Computed values

Within PBEsol ΔSCF on r2SCAN+rVV10 geometries, a C atom (bonded to 3 H and N; one of 2 alike) of intact adsorbed 1,3-dimethylimidazol-2-ylidene on HfO2(-111) (monoclinic, hydroxylated, 2.3 terminal OH nm⁻² + 2.3 bridging OH nm⁻²) (coverage 0.76 per nm²) (remark: its lab check passed, but had no case like this) is found to have a core-level C 1s binding energy (from the vacuum level of the adsorbate-free surface, calibrated to one measured line) of 291.38 eV.
A C atom (in a molecule with no bond to the surface; bonded to 3 H and N; one of 4 alike) of intact adsorbed SiMe2(NMe2)2 on amorphous SiO2 with 4.1 OH per nm² (coverage 0.69 per nm²) was studied in r2SCAN ΔSCF on r2SCAN+rVV10 geometries (remark: its lab check passed, but had no case like this; one small patch, and a learned potential made the glass; the surface is metastable, as it has a lower form), where its core-level C 1s binding energy (from the vacuum level of the adsorbate-free surface, calibrated to one measured line) equals 291.42 eV.
Within RPBE ΔSCF on r2SCAN+rVV10 geometries, a C atom (in CO; bonded to O, and to 3 Cu of the surface) of reacted COS (split into CO (on Cu) and S (on Cu)) on bare Cu(111) (coverage 1.14 per nm²) (remark: its lab check passed, but had no case like this; other products may be lower) is found to have a core-level C 1s binding energy (from the Fermi level, calibrated to one measured line) of 285.57 eV.
Within r2SCAN ΔSCF on r2SCAN+rVV10 geometries, a C atom (bonded to 3 H and C) of intact adsorbed EtOH on bare NiSi(010), in the setting Pnma, whose b is the shortest axis (coverage 0.89 per nm²) (remark: its lab check passed, but had no case like this; the thin slab distorts; the surface is metastable, as it has a lower form; the hole is probably overscreened in this small cell) is found to have a core-level C 1s binding energy (from the Fermi level, calibrated to one measured line) of 285.62 eV.
Within RPBE ΔSCF on r2SCAN+rVV10 geometries, a C atom (bonded to 3 H and C, and to Ti of the surface; one of 2 alike) of intact adsorbed GaEt3 on bare TiSi2 (001) substrate (C54 phase) (coverage 0.64 per nm²) (remark: its lab check passed, but had no case like this; the thin slab distorts; the surface is metastable, as it has a lower form; at best metastable, as a reacted form is lower) is found to have a core-level C 1s binding energy (from the Fermi level, calibrated to one measured line) of 284.96 eV.
A C atom (bonded to 2 H and 2 C; one of 2 alike) of intact adsorbed tricarbonyl(1,3-cyclohexadiene)ruthenium on Ru(0001), with a quarter layer of O in hcp hollows (2×2) (coverage 0.99 per nm²) was studied in PBEsol ΔSCF on r2SCAN+rVV10 geometries (remark: its lab check passed, but had no case like this), where its core-level C 1s binding energy (from the Fermi level, calibrated to one measured line) equals 284.75 eV.
Within PBEsol ΔSCF on r2SCAN+rVV10 geometries, a C atom (bonded to 3 H and C; one of 4 alike) of gaseous bis(acetylacetonato)platinum (Pt(acac)2) (isolated molecule) (remark: its lab check passed, but lacked some of these elements) is found to have a core-level C 1s binding energy (from the vacuum level, calibrated to one measured line) of 290.60 eV and a core-level C 1s binding-energy shift (relative to C bonded to 4 H in gaseous CH4) of -0.24 eV.
Within r2SCAN ΔSCF on r2SCAN+rVV10 geometries, a C atom (bonded to 3 H and C; the lower in binding energy of 2 such; one of 3 alike) of gaseous (tert-butylimido)tris(diethylamido)niobium (Nb(NtBu)(NEt2)3) (isolated molecule) (remark: its lab check passed, but lacked some of these elements) is found to have a core-level C 1s binding energy (from the vacuum level, calibrated to one measured line) of 289.74 eV, a core-level C 1s binding-energy shift (relative to C bonded to 4 H in gaseous CH4) of -1.10 eV, an initial-state part of the C 1s shift (relative to C bonded to 4 H in gaseous CH4) of 0.02 eV and a final-state (screening) part of the C 1s shift (relative to C bonded to 4 H in gaseous CH4) of -1.12 eV.
Within r2SCAN ΔSCF on r2SCAN+rVV10 geometries, a C atom (bonded to 2 C and N) of intact adsorbed aniline on bare GaN(10-10) (coverage 1.01 per nm²) (remark: its lab check passed, but had no case like this; less sure, as electrons probably drifted into a level that the hole pulls down) is found to have a core-level C 1s binding energy (from the vacuum level of the adsorbate-free surface, calibrated to one measured line) of 291.41 eV.
A C atom (bonded to H and 2 C, and to Mo of the surface; C-C 1.45 Å, C-surface Mo 2.20 Å; one of 3 alike) of intact adsorbed aniline on bare Mo(110) (coverage 0.89 per nm²) was studied in PBEsol ΔSCF on r2SCAN+rVV10 geometries (remark: its lab check passed, but had no case like this), where its core-level C 1s binding energy (from the Fermi level, calibrated to one measured line) equals 284.39 eV.
Within r2SCAN ΔSCF on r2SCAN+rVV10 geometries, a C atom (in C5H2F6O2; bonded to 2 C and O) of reacted hexafluoroacetylacetone (enol) (inserted into a surface Si-Si bond) on Si(100)(2×1) with 0.5 ML OH and 0.5 ML H paired on each dimer, with OH confined to one side of the row (coverage 0.85 per nm²) (remark: its lab check passed, but had no case like this; other products may be lower; less sure, as electrons probably drifted into a level that the hole pulls down) is found to have a core-level C 1s binding energy (from the vacuum level of the adsorbate-free surface, calibrated to one measured line) of 291.30 eV.
Within r2SCAN ΔSCF on r2SCAN+rVV10 geometries, a C atom (in C2H6Si; bonded to 3 H and Si; one of 2 alike) of reacted SiMe3Cl (split into C2H6Si (on Rh), CH3 (on Rh) and Cl (on Rh)) on adsorbate-free Rh(111) (coverage 1.01 per nm²) (remark: its lab check passed, but had no case like this; other products may be lower) is found to have a core-level C 1s binding energy (from the Fermi level, calibrated to one measured line) of 283.53 eV.
A C atom (bonded to 2 H and 2 C; 4.1 Å above the adsorbate-free surface's top heavy atom) of intact adsorbed Ru(EtCp)2 on Ir(111) with a quarter monolayer of O adsorbed at fcc hollows in a (2×2) pattern (coverage 0.98 per nm²) was studied in RPBE ΔSCF on r2SCAN+rVV10 geometries (remark: its lab check passed, but had no case like this; partly dissociated, with a bond stretched by over 18%; the hole is probably overscreened in this small cell; a charge-transfer final state, so the main line may lie higher), where its core-level C 1s binding energy (from the Fermi level, calibrated to one measured line) equals 285.91 eV.
Within r2SCAN ΔSCF on r2SCAN+rVV10 geometries, a C atom (in C2H5Zn; bonded to 3 H and C) of reacted ZnEt2 (split into C2H5Zn (on Co and Si) and C2H5 (on Si)) on CoSi2(111) without adsorbates, its outer trilayer consisting of one Co plane between two Si planes (coverage 0.91 per nm²) (remark: its lab check passed, but had no case like this; other products may be lower) is found to have a core-level C 1s binding energy (from the Fermi level, calibrated to one measured line) of 283.69 eV.
A C atom (bonded to 2 O and C) of intact adsorbed acetic acid on amorphous Al2O3 surface at a coverage of 7.2 F atoms per nm² (coverage 0.90 per nm²) was studied in HSE06 ΔSCF on r2SCAN+rVV10 geometries (remark: its lab check passed, but had no case like this; one small patch, and a learned potential made the glass; the surface is metastable, as it has a lower form; less sure, as electrons probably drifted into a level that the hole pulls down), where its core-level C 1s binding energy (from the vacuum level of the adsorbate-free surface, calibrated to one measured line) equals 297.04 eV.
Within RPBE ΔSCF on r2SCAN+rVV10 geometries, a C atom (bonded to 3 H and O; one of 4 alike) of intact adsorbed Ti(OMe)4 on clean NiAl(110) slab (coverage 1.08 per nm²) (remark: its lab check passed, but had no case like this) is found to have a core-level C 1s binding energy (from the Fermi level, calibrated to one measured line) of 286.33 eV.
A C atom (in C4H11NSi; bonded to 3 H and C; C-C 1.51 Å) of reacted SiH3(NEt2) (split into C4H11NSi (on Al and Ru) and 2 × H (on Ru)) on clean RuAl(110) slab (coverage 1.00 per nm²) was studied in RPBE ΔSCF on r2SCAN+rVV10 geometries (remark: its lab check passed, but had no case like this; other products may be lower), where its core-level C 1s binding energy (from the Fermi level, calibrated to one measured line) equals 284.55 eV.
Within RPBE ΔSCF on r2SCAN+rVV10 geometries, a C atom (bonded to 3 H and C; C-C 1.53 Å; one of 2 alike) of gaseous N,N'-diisopropyl-N'',N''-dimethylguanidine (Hguan) (isolated molecule) is found to have a core-level C 1s binding energy (from the vacuum level, calibrated to one measured line) of 290.30 eV and a core-level C 1s binding-energy shift (relative to C bonded to 4 H in gaseous CH4) of -0.54 eV.
Within HSE06 ΔSCF on r2SCAN+rVV10 geometries, a C atom (in C3H7Cl2Si; bonded to 2 H and 2 C) of the adsorbed product of the step N-H* + Si(nPr)Cl3 → N-Si(nPr)Cl2* + HCl on NH2/NH-terminated β-Si3N4(0001) with 6.0 NH2 nm⁻² and 6.0 NH nm⁻² (coverage 0.67 per nm²) (remark: its lab check passed, but had no case like this; the product may have lower forms) is found to have a core-level C 1s binding energy (from the vacuum level of the adsorbate-free surface, calibrated to one measured line) of 289.12 eV.
A C atom (bonded to 3 H and C; one of 4 alike) of intact adsorbed Si(OEt)4 on non-crystalline InGaZnO4 carrying 6.9 OH per nm² of surface (coverage 0.86 per nm²) was studied in HSE06 ΔSCF on r2SCAN+rVV10 geometries (remark: its lab check passed, but had no case like this; one small patch, and a learned potential made the glass; the surface is metastable, as it has a lower form; partly dissociated, with a bond stretched by over 18%; a bond of the surface opens), where its core-level C 1s binding energy (from the vacuum level of the adsorbate-free surface, calibrated to one measured line) equals 289.49 eV.
A C atom (bonded to O and W; one of 5 alike) of intact adsorbed W(CO)6 on clean TiN(100) slab (coverage 0.86 per nm²) was studied in RPBE ΔSCF on r2SCAN+rVV10 geometries (remark: its lab check passed, but had no case like this; a charge-transfer final state, so the main line may lie higher), where its core-level C 1s binding energy (from the Fermi level, calibrated to one measured line) equals 286.29 eV.
Within RPBE ΔSCF on r2SCAN+rVV10 geometries, a C atom (bonded to H, N and 2 C; C-N 1.46 Å, C-C 1.52 to 1.53 Å) of gaseous N,N'-diisopropylformamidine (HiPr-fmd) (isolated molecule) is found to have a core-level C 1s binding energy (from the vacuum level, calibrated to one measured line) of 291.44 eV and a core-level C 1s binding-energy shift (relative to C bonded to 4 H in gaseous CH4) of 0.60 eV.
A C atom (bonded to 3 H and C; one of 2 alike) of intact adsorbed iPrOH on bare W(110) (coverage 0.88 per nm²) was studied in RPBE ΔSCF on r2SCAN+rVV10 geometries (remark: its lab check passed, but had no case like this; the hole is probably overscreened in this small cell), where its core-level C 1s binding energy (from the Fermi level, calibrated to one measured line) equals 285.43 eV.